NaLiSn2Br6 (R3) by r²SCAN+D3(BJ)-ATM -> V/N 31.1 Å³ per atom
Al<sub>3</sub>P<sub>2</sub>As (#119) by PBEsol -> V/N 21.2 Å³ per atom